Crystal  Space group  Case  Theory  Remark  Result
a free-standing (0001) film of 4 cation layers cut from wurtzite (P63mc) AlN  -  2×2 cell, with 3 × (F⁻ added on the positive face and H⁺ added on the negative face) per 33 Å² cell  r²SCAN+rVV10  not checked against measurements  mean bond length of N bound to 3 cations (at the polarization's negative face) 1.81 Å; mean Bader charge of N bound to 3 cations (at the polarization's negative face) -2.36 e; mean bond length of NH bound to 3 cations (at the polarization's negative face) 1.90 Å; mean Bader charge of NH bound to 3 cations (at the polarization's negative face) -1.63 e
oxidative addition reaction Ru(C6H6) + SiH2Cl2 → Ru(SiH2Cl)(C6H6)Cl in the gas phase  -  -  ωB97X-D3(BJ)  -  Hirshfeld charge on the Ru in the product 0.30 e
orthorhombic rhodium silicide  Pnma  single Si self-diffusion hop by the vacancy mechanism, 3.09 Å jump with fractional vector 0, -1, 0  r²SCAN  not checked against measurements; the jump passes through an intermediate minimum  energy barrier 0.92 eV
CoSi2(111) (bare, Si-Co-Si termination)  -  C atom (in C4CoO4; bonded to O and Co; C-O 1.14 Å, C-Co 1.79 Å; one of 2 alike) of reacted Co2(CO)8 (split into 2 × C4CoO4 (on Co and Si)), coverage 0.91 per nm²  r²SCAN ΔSCF on r²SCAN+rVV10 geometries  not checked against measurements; other products may be lower  core-level C 1s binding-energy shift (relative to C bonded to O and Co in gaseous Co2(CO)8, after adding the adsorbate-free surface's work function) -1.83 eV; initial-state part of the C 1s shift (relative to C bonded to O and Co in gaseous Co2(CO)8, after adding the adsorbate-free surface's work function) -0.12 eV; final-state (screening) part of the C 1s shift (relative to C bonded to O and Co in gaseous Co2(CO)8, after adding the adsorbate-free surface's work function) -1.71 eV
amorphous In-Ga-Zn oxide (In:Ga:Zn = 1:2:1)  -  O atom (neighbours Ga at 1.79 Å (which has 3 O), Ga at 1.84 Å (4 O), Ga at 2.01 Å (5 O); 2.57 Å from the defect) at an O vacancy (charge +1; the missing O was bonded to 2 Ga and 1 Zn; nearest metals Ga at 1.9 Å, Zn at 1.9 Å, Ga at 1.9 Å, Ga at 3.1 Å and Ga at 3.3 Å)  LAK on r²SCAN geometries  not checked against measurements; a learned potential made the glass; the structure isn't a minimum in HSE06; this form is never the stable one in HSE06  isotropic ¹⁷O hyperfine coupling -36.7 MHz; principal ¹⁷O hyperfine value (smallest in size) -23.6 MHz; principal ¹⁷O hyperfine value (middle in size) -24.2 MHz; principal ¹⁷O hyperfine value (largest in size) -62.3 MHz
amorphous In-Zn-O with In:Zn = 1:3  -  Zn atom (bonded to 4 O; 3.87 Å from the defect) at an O vacancy holding two H (charge +2; as one H on metal and a hydroxyl; the missing O was bonded to 3 In and 1 Zn; nearest metals Zn at 2.1 Å, In at 2.1 Å, In at 2.2 Å, In at 2.7 Å and Zn at 2.8 Å)  r²SCAN  not checked against measurements; a learned potential made the glass; without the cell's charged background, about 0.2 eV higher per unit of positive charge; with the core hole its sign may differ  initial-state Zn 1s binding-energy shift (relative to its element's mean in the defect-free film) 0.44 eV; initial-state Zn 1s binding-energy shift (relative to the same atom without the defect) 0.07 eV
a-Si2N2O (1.7 NH2 nm⁻², 3.4 OH nm⁻², 3.4 NH nm⁻²)  -  etch step (*NH)2(*O)SiF + HF(g) → (*NH)(*O)SiF2 + *NH2 (HF breaking the Si-N back bond), at the Si that starts bonded to F at 1.59, O at 1.64, N at 1.69 and N at 1.71 Å, whose 1.71 Å bond breaks, 1.18 nm² cell  rev-vdW-DF2//r²SCAN+rVV10  r2SCAN+rVV10 missed its lab check on barriers; its edge-sharing tetrahedra may be unusually reactive; one patch of a glass that a learned potential made; one site of one small amorphous model; the surface is metastable, as it has a lower form  activation barrier (from the adsorbed state) 0.90 eV; transition-state energy (relative to the separated reactants) 0.27 eV; reverse barrier 1.38 eV
amorphous In-Ga-Zn oxide (In:Ga:Zn = 3:2:1)  -  Ga atom (bonded to 4 O; 3.82 Å from the defect) at an O vacancy holding one H (charge +1; as H on metal; the missing O was bonded to 3 In and 1 Ga; nearest metals Ga at 2.1 Å, In at 2.2 Å, In at 2.3 Å, In at 2.6 Å and Zn at 3.6 Å)  LAK on r²SCAN geometries  such values missed their lab check; a learned potential made the glass  quadrupole coupling C_Q of ⁷¹Ga 9.7 MHz
the gas-phase dissociation In(OMe)3⁻ → In(OMe)2⁻ + OCH3  -  -  ωB97M-V//ωB97X-D3(BJ)  not checked against measurements  dissociation energy at 0 K 1.74 eV
reaction Ru(C6H6)(chd)* → Ru(cyclo[CH2CHCHCHCHCH])(C6H6)* + H* on Ru(0001) precovered with 3.8 NH per nm²  -  1.59 nm² cell, chd: 1,3-cyclohexadiene  r²SCAN+rVV10//rev-vdW-DF2  the same calculation in rev-vdW-DF2 missed its lab check on clean surfaces' barriers  activation barrier from the adsorbed reactant 1.29 eV; energy of the transition state less that on the clean surface, both relative to the gas 0.60 eV
Cu adatom on a freestanding h-BN monolayer  -  -  r²SCAN+rVV10  the conduction band edge is a weakly bound state; such values missed their lab check  transition level below conduction band (+1/0) 4.50 eV; transition level below conduction band (0/-1) 1.12 eV
aminated monoclinic-phase HfO2(001) whose surface holds 3.8 bridging NH2 and 3.8 bridging OH per nm²  -  etch step *Hf + *OH + HF(g) + H2O(g) → *Hf-F + H2O(g) + H2O(g) (HF turning OH into H2O, with H2O as the proton's relay), 1.06 nm² cell  ωB97M-V//r²SCAN+rVV10  not checked against measurements; the surface is metastable, as it has a lower form  co-adsorption energy of both molecules before reaction (negative if bound) -1.08 eV
formation of the loosely bound complex CHClCCl⁻ and a free Cl atom by DEA to C2HCl3 in the gas phase  -  parent molecule: trichloroethylene  r²SCAN-D4//ωB97X-D3(BJ)  not checked against measurements  thermochemical threshold energy at 0 K 1.05 eV
substitutional C_Hf defect at the (010) 180° domain wall of Pca2_1 Hf0.5Zr0.5O2  -  with the tetragonal pattern reversed and the polar layers in register, which is locally Pbca, cations ordered in planes that alternate along c, charge 0, defect at (0, 0, 0) of the non-polar parent's cell, one defect per 53 Å² of wall, wall moving with oxygen crossing the cation plane  PBEsol on r²SCAN+rVV10 geometries  not checked against measurements  barrier for the wall to step through the defect (easier direction) 2.718 eV; barrier for the wall to step through the defect (harder direction) 2.736 eV; highest overall climb for the wall to pass the defect (easier direction) 2.770 eV; highest overall climb for the wall to pass the defect (harder direction) 2.776 eV; barrier for the same area of wall without the defect 0.729 eV
OsAl  Pm-3m  randomly placed Al vacancies, 6.1 per 100 lattice sites, or 12% of the Al sites, atoms at rest, averaged over directions  PBEsol + Kubo-Greenwood  not checked against measurements; spin-orbit coupling, which is left out, would probably raise it  residual resistivity 42.4 μΩ cm; residual resistivity per defect concentration 6.9 μΩ cm per % of sites
the gas-phase dissociation W(C2Me2)(CO)4⁺ → W(CO)4⁺ + MeC≡CMe  -  C2Me2: 2-butyne  ωB97M-V//ωB97X-D3(BJ)  not checked against measurements; far from the other functionals  dissociation energy at 0 K 3.21 eV